r2SCAN+rVV10 run on alpha-HfNBr finished: rms displacement along one axis at 0 K (Hf) = 0.029 Å, rms displacement along one axis at 0 K (N) = 0.050 Å, rms displacement along one axis at 0 K (Br) = 0.049 Å
hybrid DFT (HSE06) run on BaGeO₃ (P2₁2₁2₁), inner-shell 3d5/2 electrons of Ba atoms finished: binding energy from the valence band top = 773.02 eV
r2SCAN + spin-orbit coupling run on SrTa₂O₁₁P₂ (R-3m), mobile electrons finished: highest power factor over relaxation time (with a coefficient of at least 100 microvolt per K, 300 K) = 4.7 ×10¹⁰ W/(m K² s)
HSE06 + spin-orbit coupling run on Bi₂OSe₂ (Cmc2₁) finished: undoped conductivity over relaxation time (600 K) = 0.0015 ×10¹⁸ per Ω m s, undoped conductivity over relaxation time (900 K) = 0.038 ×10¹⁸ per Ω m s
r2SCAN+rVV10 run on SnSc₂K₂S₆ (C2/m), absolute temperature 600 K finished: median speed (heat carriers along the best direction) = 2.3 km/s, median lifetime (heat carriers along the best direction) = 3.3 ps
DFT (r2SCAN) run on WSrON₂ (Pca2₁) finished: spontaneous polarisation = 88.9 μC/cm², switching barrier upper bound = 31.7 meV/atom, polar well depth upper bound = 31.7 meV/atom, ideal switching field upper bound = 7.3 MV/cm, non-polar reference's energy above the crystal = 31.7 meV/atom
DFT (r2SCAN) run on Ba2ErRuO6 (Fm-3m), at 600 K finished: frequency below which heat is carried in 100 nm grains (50%) = 112 cm-1, frequency below which heat is carried in 100 nm grains (90%) = 228 cm-1
DFT (r2SCAN) run on AlCaSr₂O₄F (Fmmm) finished: static dielectric constant = 15.8
DFT (r2SCAN) run on CaH₂F₄ (Fddd) finished: rms displacement along one axis at 0 K (Ca) = 0.050 Å, rms displacement along one axis at 0 K (H) = 0.125 Å, rms displacement along one axis at 0 K (F) = 0.070 Å
r2SCAN + spin-orbit coupling run on In₂CaSr₂As₄ (C2/m) (remark: The undoped crystal's own electrons and holes change the coefficient by 10 μV/K or more up to 10¹⁸ per cm³ at 600 K and up to 10¹⁹ at 900 K, and the second set's often at heavier doping and lower temperature too. Those values, of which some even have their sign reversed, hang on the gap, and on giving electrons and holes the same relaxation time. r2SCAN usually makes a gap too narrow. HSE06 gives these bands a gap of 0.73 eV) finished: undoped Seebeck coefficient (third, 300 K) = 482 μV/K, undoped Seebeck coefficient (third, 600 K) = 258 μV/K, undoped Seebeck coefficient (third, 900 K) = 178 μV/K
r2SCAN+rVV10 and r2SCAN run on SiTe (Cmc2₁) finished: elastic constant (C11) = 113 GPa, elastic constant (C12) = 21.0 GPa, elastic constant (C13) = 5.0 GPa, elastic constant (C22) = 27.2 GPa, elastic constant (C23) = 6.4 GPa, elastic constant (C33) = 102 GPa
DFT (r2SCAN) run on Ti₂C (Fd-3m) finished: mean linear thermal expansion (100 K) = 1.6 ppm/K, mean linear thermal expansion (200 K) = 3.6 ppm/K, mean linear thermal expansion (300 K) = 4.6 ppm/K, mean linear thermal expansion (400 K) = 5.1 ppm/K, mean linear thermal expansion (500 K) = 5.4 ppm/K, mean linear thermal expansion (700 K) = 5.7 ppm/K
hybrid DFT (HSE06) run on double perovskite OsInCa₂O₆ finished: electronic permittivity = 4.63, refractive index = 2.15, birefringence = 0.043, reflectance below the gap = 0.133, electronic polarisability = 16.0 Å³ per formula unit
HSE06 + spin-orbit coupling run on ordered Mg₀.₁₂₅Zn₀.₈₇₅O (Cm), p-type transport finished: highest power factor over relaxation time (300 K) = 14 ×10¹⁰ W/(m K² s), highest power factor over relaxation time (600 K) = 39 ×10¹⁰ W/(m K² s), highest power factor over relaxation time (900 K) = 58 ×10¹⁰ W/(m K² s)
r2SCAN + spin-orbit coupling run on SrCa3Ge2 (Pmc21) (remark: The undoped crystal's own electrons and holes change the coefficient by 10 μV/K or more up to 10¹⁸ per cm³ at 600 K and up to 10¹⁹ at 900 K, and the second set's often at heavier doping and lower temperature too. Those values, of which some even have their sign reversed, hang on the gap, and on giving electrons and holes the same relaxation time. r2SCAN usually makes a gap too narrow. HSE06 gives these bands a gap of 0.81 eV) finished: undoped Seebeck coefficient (a, 600 K) = -559 μV/K, undoped Seebeck coefficient (a, 900 K) = -381 μV/K, undoped Seebeck coefficient (b, 600 K) = -543 μV/K, undoped Seebeck coefficient (b, 900 K) = -423 μV/K, undoped Seebeck coefficient (c, 600 K) = 274 μV/K, undoped Seebeck coefficient (c, 900 K) = 83 μV/K
DFT (r2SCAN) run on Ga₂Ni₆Dy₃ (Im-3m) finished: rms displacement along one axis at 298 K (Dy) = 0.076 Å, rms displacement along one axis at 298 K (Ni) = 0.085 Å, rms displacement along one axis at 298 K (Ga) = 0.080 Å
DFT (r2SCAN) run on CaTi2O5 (Pmmn) finished: vibrational free energy (50 K) = 72 meV/atom, vibrational free energy (100 K) = 71 meV/atom, vibrational free energy (200 K) = 63 meV/atom, vibrational free energy (298 K) = 48 meV/atom, vibrational free energy (600 K) = -32 meV/atom, vibrational free energy (1000 K) = -194 meV/atom
r2SCAN and r2SCAN+rVV10 run on MoTeS (R3m) finished: static dielectric constant = 15.7
r2SCAN+rVV10 run on In₂BiTe₄ (P4/nnc), absolute temperature 300 K finished: cubic forces at classical thermal displacements percent of harmonic = 20, four phonon percent of heat carrying phonons scattering = 12, tunnelling percent of conductivity = 6
r2SCAN + spin-orbit coupling run on InAuS (P2₁/c) (remark: The undoped crystal's own electrons and holes change the coefficient by 10 μV/K or more up to 10¹⁸ per cm³ at 900 K, and the second set's often at heavier doping and lower temperature too. Those values hang on the gap, and on giving electrons and holes the same relaxation time. r2SCAN usually makes a gap too narrow. HSE06 gives these bands a gap of 1.37 eV) finished: undoped conductivity over relaxation time (600 K) = 0.00021 ×10¹⁸ per Ω m s, undoped conductivity over relaxation time (900 K) = 0.016 ×10¹⁸ per Ω m s
HSE06 + spin-orbit coupling run on antifluorite Mg₂Ge (Fm-3m), p-type transport finished: Seebeck coefficient at 900 K (doping 1e+18 per cm³) = -10 μV/K, Seebeck coefficient at 900 K (doping 1e+19 per cm³) = 245 μV/K, Seebeck coefficient at 900 K (doping 1e+20 per cm³) = 279 μV/K, Seebeck coefficient at 900 K (doping 1e+21 per cm³) = 118 μV/K
DFT (r2SCAN) run on Zn₂GeSiN₄ (I-4) finished: largest longitudinal e = 0.47 C/m², largest longitudinal d = 1.5 pC/N, largest shear d = 2.7 pC/N, size of hydrostatic d = 0.0 pC/N, largest longitudinal g = 17.0 mV m/N, largest thickness coupling k2 = 0.6 %
DFT (r2SCAN) run on AgOF (P-1) finished: theoretical band gap = 0.74 eV
r2SCAN+U run on Nb₂NiMg₂O₈ (C2/c), absolute temperature 600 K finished: lattice thermal conductivity within one 100 nm grain (a) = 2.3 W/(m K), lattice thermal conductivity within one 100 nm grain (b) = 2.8 W/(m K), lattice thermal conductivity within one 100 nm grain (c) = 3.3 W/(m K)
r2SCAN + spin-orbit coupling run on SnHfO₄ (I4₁md), p-type transport finished: Seebeck coefficient at 300 K (doping 1e+18 per cm³) = 569 μV/K, Seebeck coefficient at 300 K (doping 1e+19 per cm³) = 372 μV/K, Seebeck coefficient at 300 K (doping 1e+20 per cm³) = 185 μV/K, Seebeck coefficient at 300 K (doping 1e+21 per cm³) = 54 μV/K
r2SCAN + spin-orbit coupling run on Zn3MoN4 (Pmn21), electrons finished: Seebeck coefficient at 300 K (doping 1e+18 per cm³) = -694 μV/K, Seebeck coefficient at 300 K (doping 1e+19 per cm³) = -496 μV/K, Seebeck coefficient at 300 K (doping 1e+20 per cm³) = -302 μV/K, Seebeck coefficient at 300 K (doping 1e+21 per cm³) = -128 μV/K
r2SCAN + spin-orbit coupling run on La₃Ge₃Cl₂ (C2/m), p-type transport (remark: The undoped crystal's own electrons and holes change the coefficient by 10 μV/K or more up to 10²¹ per cm³ at 300 K, up to 10²¹ at 600 K and up to 10²¹ at 900 K, and the second set's often at heavier doping and lower temperature too. Those values, of which some even have their sign reversed, hang on the overlap, and on giving electrons and holes the same relaxation time. r2SCAN can close a real gap. HSE06 gives these bands no gap) finished: Seebeck coefficient at 600 K (doping 1e+18 per cm³) = -20 μV/K, Seebeck coefficient at 600 K (doping 1e+19 per cm³) = -20 μV/K, Seebeck coefficient at 600 K (doping 1e+20 per cm³) = -21 μV/K, Seebeck coefficient at 600 K (doping 1e+21 per cm³) = -29 μV/K
DFT (r2SCAN) run on BaO₂ (C2/c) finished: highest polar longitudinal frequency = 372 cm-1
r2SCAN+U run on RuSnCrO₆ (P4₂nm) finished: mean phonon frequency = 396 cm-1, Debye temperature of the mean phonon frequency = 759 K, widest phonon gap = 51 cm-1, zero point energy = 73.6 meV/atom, isochoric specific heat at 298 K = 0.446 J/(g K)
r2SCAN+rVV10 and r2SCAN run on NO3Br (P212121) finished: elastic constant (C44) = 3.3 GPa, elastic constant (C55) = 3.7 GPa, elastic constant (C66) = 11.9 GPa
r2SCAN+rVV10 run on ZnInGaTeSe3 (P1) finished: mean phonon frequency (Zn) = 142 cm-1, mean phonon frequency (In) = 124 cm-1, mean phonon frequency (Ga) = 173 cm-1, mean phonon frequency (Te) = 113 cm-1, mean phonon frequency (Se) = 148 cm-1
DFT (r2SCAN) run on β-NaFeO2-type GaLiS₂ finished: vibrational free energy (50 K) = 47 meV/atom, vibrational free energy (100 K) = 45 meV/atom, vibrational free energy (200 K) = 32 meV/atom, vibrational free energy (298 K) = 11 meV/atom, vibrational free energy (600 K) = -96 meV/atom, vibrational free energy (1000 K) = -295 meV/atom